Calculated properties

crystal & space group & system & method & remark & result \\
\hline
dried a-SiO$_{2}$ with strained, exposed Si atoms and 1.4 free OH groups per nm² & - & Si atom (in SiH3; bonded to 3 H, and to O of the surface) of reacted SiH4 (split into SiH3 (on O) and H (on Si)), θ = 0.69 nm⁻² & r²SCAN on r²SCAN+rVV10 geometries & one small patch, and a learned potential made the glass; the surface is metastable, as it has a lower form; other products may be lower & Bader charge on Si in the ground state 2.79 e; final-state Bader charge of Si, including the core-hole charge 2.14 e; core-hole-induced increase in the adsorbate's Bader electron count (overestimates CT) 0.27 \\
NiSi(010) (clean surface, Pnma indexing, b = shortest axis) & - & surface Si atom (bonded to 4 Ni and Si, and to O of the adsorbate; 0.1 Å above the adsorbate-free surface's top heavy atom; one of 2 alike) beside reacted EtCOOH (split into C3H5O (on Ni and Si) and OH (on Si)), θ = 0.89 nm⁻² & r²SCAN on r²SCAN+rVV10 geometries & the thin slab distorts; the surface is metastable, as it has a lower form; other products may be lower & Bader charge on Si in the ground state 1.23 e; final-state Bader charge of Si, including the core-hole charge 0.54 e \\
4H-SiC & - & carbon-site oxygen adjacent to carbon-site oxygen, polytype 4H, defect charge 0, C position with 4-fold Si coordination at 1.88-1.90 Å & r2SCAN & - & QTAIM charge of a single Si atom 1.6 Å away from the defect centre 1.89 e; QTAIM charge of a single Si atom 2.2 Å away from the defect centre 2.78 e; QTAIM charge of a single Si atom 2.3 Å away from the defect centre 2.81 e; QTAIM charge of a single Si atom 2.5 Å away from the defect centre 2.80 e; QTAIM charge of a single Si atom 2.6 Å away from the defect centre 1.84 e; QTAIM charge of a single C atom 2.6 Å away from the defect centre -2.73 e \\
Si(100)-(2×1) with two H atoms per dimer, one at each end & - & surface Si atom (bonded to 3 Si, and to Si of the adsorbate; level with the adsorbate-free surface's top heavy atom) beside the adsorbed product of the step Si-H* + SiHCl3 → Si-SiHCl2* + HCl, θ = 0.85 nm⁻² & r²SCAN on r²SCAN+rVV10 geometries & the product may have lower forms & Bader charge on Si in the ground state 0.10 e; final-state Bader charge of Si, including the core-hole charge -1.49 e \\
clean β-Si$_{3}$N$_{4}$(0001) slab & - & surface Si atom (bonded to 3 N, and to Br of the adsorbate; 0.2 Å below the adsorbate-free surface's top heavy atom) beside reacted HBr (split into Br (on Si) and H (on N)), θ = 0.67 nm⁻² & r²SCAN on r²SCAN+rVV10 geometries & the surface is metastable, as it has a lower form; other products may be lower & Bader charge on Si in the ground state 2.98 e; final-state Bader charge of Si, including the core-hole charge 2.60 e \\
substitutional Si on the Ta site in amorphous Ta$_{75}$Si$_{25}$ & - & sample mean, one value per site & r2SCAN & a learned potential made the glass & net Bader charge of Si -0.80 e; volume assigned to silicon by Bader partitioning of the charge density 16.6 Å³; local magnetic moment of Si 0.0 μ_B; first-neighbour distance of the Si atom 2.47 Å \\
bare Cu(111) surface & - & Si atom (in SiH3; bonded to 3 H, and to 3 Cu of the surface) of the adsorbed product of the step SiH4 → SiH3* + H*, θ = 1.14 nm⁻² & r²SCAN on r²SCAN+rVV10 geometries & the product may have lower forms & Bader charge on Si in the ground state 1.79 e; final-state Bader charge of Si, including the core-hole charge 0.87 e; core-hole-induced increase in the adsorbate's Bader electron count (overestimates CT) 0.92 \\
bare CoSi$_{2}$(111) slab whose topmost trilayer is Si–Co–Si & - & surface Si atom (bonded to Co, and to F and N of the adsorbate; 0.6 Å above the adsorbate-free surface's top heavy atom) beside reacted NF3 (split into N (on Co and Si) and 3 × F (on Si)), θ = 0.91 nm⁻² & r²SCAN on r²SCAN+rVV10 geometries & other products may be lower & Bader charge on Si in the ground state 1.97 e; final-state Bader charge of Si, including the core-hole charge 1.50 e \\
bare Ru(0001) surface & - & Si atom (bonded to F and 3 C) of intact adsorbed SiMe3F, θ = 0.99 nm⁻² & r²SCAN on r²SCAN+rVV10 geometries & at best metastable, as a reacted form is lower; the hole is probably overscreened in this small cell & final-state Bader charge of Si, including the core-hole charge 2.18 e; core-hole-induced increase in the adsorbate's Bader electron count (overestimates CT) 0.33 \\
Si atom inserted into amorphous Ta$_{2}$N & - & starting positions at the largest voids, after relaxation, mean over sites & r2SCAN & a learned potential made the glass & Bader charge of Si at its equilibrium site -0.59 e; Bader volume of Si at rest 15.9 Å³; magnetic moment of Si at its equilibrium site 0.0 μ_B; minimum interatomic distance to Si at its resting site 2.28 Å \\
bare RuAl(110) & - & Si atom (bonded to 3 H and Cl) of intact adsorbed SiH3Cl, coverage 1.00 per nm² & r²SCAN on r²SCAN+rVV10 geometries & at best metastable, as a reacted form is lower & Bader charge on Si in the ground state 2.65 e; final-state Bader charge of Si, including the core-hole charge 1.55 e; core-hole-induced increase in the adsorbate's Bader electron count (overestimates CT) 0.64 \\
HfZrO$_{4}$ & Pc, monoclinic & hafnium-site silicon adjacent to hafnium-site silicon, polar orthorhombic phase, Hf and Zr in alternate (001) planes, charge 0, atom: Si with 5 O at 1.70 to 1.87 Å, part of the defect & r2SCAN & - & ground-state Bader charge of Si 3.18 e \\
(0001)-oriented α-Al$_{2}$O$_{3}$ with its surface hydroxylated to 15.3 bridging OH per nm² & - & Si atom (in C4H12NSi; bonded to 2 H and N, and to O of the surface) of the adsorbed product of the step O-H* + SiH2(NHtBu)2 → O-SiH2(NHtBu)* + tBuNH2, θ = 0.73 nm⁻² & r²SCAN on r²SCAN+rVV10 geometries & the product may have lower forms & Bader charge on Si in the ground state 2.92 e; final-state Bader charge of Si, including the core-hole charge 2.57 e; core-hole-induced increase in the adsorbate's Bader electron count (overestimates CT) 0.28 \\
bare Mo(110) surface & - & Si atom (in C3H9Si; bonded to 3 C, and to 3 Mo of the surface) of the adsorbed product of the step SiMe3(NMe2) → SiMe3* + NMe2*, θ = 0.89 nm⁻² & r²SCAN on r²SCAN+rVV10 geometries & the product may have lower forms & Bader charge on Si in the ground state 1.72 e; final-state Bader charge of Si, including the core-hole charge 0.88 e; core-hole-induced increase in the adsorbate's Bader electron count (overestimates CT) 0.88 \\
amorphous Si2N2O with 1.7 NH2, 3.4 OH and 3.4 NH per nm² & - & surface Si atom (bonded to O and 3 N; 3.4 Å below the surface's top heavy atom; one of 3 alike) & r²SCAN on r²SCAN+rVV10 geometries & one small patch, and a learned potential made the glass; the surface is metastable, as it has a lower form & Bader charge on Si in the ground state 3.13 e; final-state Bader charge of Si, including the core-hole charge 3.17 e; spread of the Si 2p3/2 initial-state shifts across like atoms (highest minus lowest) 0.13 eV \\
bare W(110) & - & Si atom (bonded to N and 3 C) of intact adsorbed SiMe3(NMe2), coverage 0.88 per nm² & r²SCAN on r²SCAN+rVV10 geometries & - & Bader charge on Si in the ground state 2.83 e; final-state Bader charge of Si, including the core-hole charge 2.02 e; core-hole-induced increase in the adsorbate's Bader electron count (overestimates CT) 0.41 \\